Calculations on AlRhZrMg (F-43m) with PET-OMat-S (machine-learned potential) yield an E_form of -0.57 eV atom⁻¹.
With DD-RSH-CAM, we obtain for Pb3SnSe3Te (R3m) a computed lowest direct band-gap energy E_dir of 1.451 eV.